formula, space group, case, functional, remark, result
Ti2AlC MAX phase, P63/mmc, "Mo substituting for Ti, 1 in 16", r2SCAN, -, electronic density of states near the Fermi level (within about 0.4 eV) 0.380 states/eV per atom
CaBi2O4, R-3m, "sheet, 2 layers", HSE06, -, ionization potential 4.87 eV
InN2Sc, No. 15, "neutral Sc_In, vs. pure elements, 32 atoms/cell", r2SCAN+D3(BJ)-ATM, -, ΔEf -4.57 eV
(010) AlB2Ga2P5 surface, No. 8, d_slab = 5.3 Å, MS1, doubtful: it includes the strain energy of another functional's geometry, surface energy per unit area 1.02 J/m2
SnGeO3, P21/c, "sheet, 1 layer", rVV10, -, CBM effective mass 0.76 m_e
CdO6Sn2Zn, No. 146, -, MACE-MPA-0 (machine-learned potential), -, polycrystalline transverse sound velocity 3.177 km s⁻¹; Debye temperature from elastic wave velocities 458.2 K
(11-20) BaBiHMg surface, No. 156, d_slab = 9.6 Å, PBEsol, -, surface energy per unit area 0.62 J/m2
MnSi2VY, No. 119, "neutral v_V, vs. pure elements, 25 atoms/cell", SevenNet-0 (machine-learned potential), -, ΔEf 1.31 eV
GaNi9Sc2, No. 123, -, r2SCAN+rVV10, -, electronic density of states near the Fermi level (within about 0.4 eV) 0.610 states/eV per atom; spin polarisation of the electronic states near the Fermi level -54.24 %; highest spin magnetic moment among all atomic sites 0.419 μ_B
CsCl-type CoSi, No. 221, "In_Co, substituted fraction x = 1/16", r2SCAN, -, substitutional energy 6.45 eV
LaPbO2Cl, P21/m, "Zr substituting for La, 1 in 6", HSE06, -, calculated largest energy gap near the Fermi level 3.900 eV; calculated energy gap between occupied and unoccupied states 0.000 eV
(101) As2CsRu2 surface, No. 139, d_slab = 7.7 Å, r2SCAN+D3(BJ)-ATM, -, surface energy per unit area 1.22 J/m2
(010) AuBaSbSe3 surface, No. 11, d_slab = 8.1 Å, r2SCAN+SOC, -, EA 3.78 eV
(100) CuIr2La2 surface, No. 71, d_slab = 6.4 Å, r2SCAN, -, mean nearest-neighbour (NN) spacing 2.647 angstrom; separation of the film's two opposite outermost atomic planes 4.738 angstrom; minimum distance between any two atoms 2.465 angstrom
(100) AuSi2SrZn surface, No. 119, d_slab = 4.3 Å, HSE06, -, electronic density of states near the Fermi level (within about 0.2 eV) 0.253 states/eV per atom
AuMgP, No. 156, -, PBEsol, -, ΔHf -0.37 eV/atom
B2 InPd, -, "W_In, substituted fraction x = 1/16", r2SCAN+SOC, -, electronic density of states near the Fermi level (within about 0.4 eV) 0.445 states/eV per atom
Mg2Pt3Al, Cmmm, -, LDA, -, electronic density of states near the Fermi level (within about 0.4 eV) 0.249 states/eV per atom
Br2Cl4Tl2W, No. 12, "neutral Cl_Br, vs. pure elements, 36 atoms/cell", PBEsol, -, ΔEf -0.30 eV
LaYGa2O6, R32, -, SCAN+rVV10, -, atomic volume 11.3 Å³/atom
(10-10) As2LaLi3 surface, No. 164, d_slab = 11.2 Å, PET-OMat-S (machine-learned potential), -, surface energy per unit area 1.00 J/m2
Co4HfV, No. 216, -, PBEsol+DMFT, -, largest lasting magnetic moment of any d shell in the paramagnetic regime 0.767 μ_B; max. instantaneous d moment 2.103 μ_B
Fe4RhZr5, No. 123, -, r2SCAN, -, atomic volume 16.8 Å³/atom
(11-20) Cu3Ni2Pt surface, No. 156, d_slab = 6.5 Å, r2SCAN, -, electronic density of states near the Fermi level (within about 0.2 eV) 0.639 states/eV per atom; spin polarisation of the electronic states near the Fermi level -44.59 %; highest spin magnetic moment among all atomic sites 1.116 μ_B
Mg3Au2In, Pmc21, "(110) surface, 11.9 Å film", HSE06, -, work function Φ 3.83 eV
AuCu4Gd, No. 216, -, PBEsol+U+SOC, -, electronic density of states near the Fermi level (within about 0.4 eV) 0.453 states/eV per atom; highest spin magnetic moment among all atomic sites 6.871 μ_B; largest magnitude of the atomic orbital moment μL 0.006 μ_B
(110) MoPdTi2 surface, No. 225, d_slab = 4.4 Å, r2SCAN, -, mean nearest-neighbour (NN) spacing 2.543 angstrom; separation of the film's two opposite outermost atomic planes 2.162 angstrom; minimum distance between any two atoms 2.520 angstrom
(100) HfMoN surface, No. 129, d_slab = 9.5 Å, MS-B86bl, -, electronic density of states near the Fermi level (within about 0.2 eV) 0.575 states/eV per atom
Pt2Ru5, No. 71, -, PET-MAD-S 1.6 (machine-learned potential), -, softest optical mode frequency at q = 0 (negative if unstable) 82.20 1/cm
C5Si4Ti, No. 8, "P_C (site 3 of 5), x_P = 6.67%", LDA, -, calculated largest energy gap near the Fermi level 1.259 eV; calculated energy gap between occupied and unoccupied states 0.000 eV
(11-20) AuCrTe2 surface, No. 166, d_slab = 9.9 Å, LDA, -, magnetization M 0.76 μB per atom
Al2Ni2PtRu, No. 99, -, r2SCAN+rVV10, -, electronic density of states near the Fermi level (within about 0.4 eV) 0.827 states/eV per atom